DFT results

HfO2/nitrided SiO2 on Si(001), O atom (bonded to 1 Si at 1.62 Å and 1 Hf at 1.97 Å with an angle of 129°; 1.0 Å into the amorphous HfO2 from the SiO2/HfO2 interface nearest the channel's lower face) in a stack
functional: HSE06
remark: one small model of the interface
ground-state intrinsic atomic orbital (IAO) charge on the oxygen atom: -0.86 e

SiO₂ on (110) silicon, O atom (bonded to 2 Si at 1.62 to 1.63 Å with an angle of 131°; 5.9 Å into the amorphous SiO2 from the interface) in a stack
functional: HSE06
remark: one small model of the interface
ground-state intrinsic atomic orbital (IAO) charge on the oxygen atom: -0.92 e